DFT results

Crystal  Symmetry  Functional  Largest on-site spin moment [μB]
Ni3V4O6F6  C2  r²SCAN  1.810